Crystal  Symmetry  System  Functional  E_surf [J/m^2]
(110) half-Heusler HfPdSn surface  F-43m, no. 216  outermost layer HfPdSn, subsurface HfPdSn  r²SCAN  1.87
(111) Heusler Ni₂ZrIn surface  -  outermost layer a half layer of In, subsurface Ni  r²SCAN  1.89
(100) Y₃Cu₄Si₄ surface  Immm, no. 71  outermost layer Y₃Cu₄Si₄, subsurface Y₃Cu₄Si₄  r²SCAN  1.80
(130) ScPtZn surface  Cmcm, no. 63  outermost layer Pt, subsurface Sc  r²SCAN  1.33
(001) SrB₂S₄ surface  P2₁/c, no. 14  outermost layer Sr, subsurface BS  r²SCAN  0.40
(100) Sr₂Pd₂Al surface  Fdd2, no. 43  outermost layer a half layer of Al, subsurface Sr  r²SCAN  0.85
(010) MgZn₂S₃ surface  Imm2, no. 44  outermost layer ZnS, subsurface MgS  r²SCAN  0.54
(010) Sr₂MgBiSb surface  Cmc2₁, no. 36  outermost layer Sr, subsurface Sb  r2SCAN+rVV10  0.74